First-principles data

[DFT-PBEsol] zinc hafnium tin oxide (Zn4HfSnO8) (F-43m): energy of formation = -1.9 eV/atom
[SCAN] Si3Ge2Sn (Imm2), (100) surface, 8.1 Å film, hydrogen-capped: electron affinity = 3.6 eV
[DFT-PBE] lanthanum bismuth iodide (LaBiI6), ultrathin sheet: electron affinity = 3.7 eV
[MACE-MPA-0+D3(BJ) (machine-learned potential)] In2HfSiO7 (Cm): bulk modulus = 111 GPa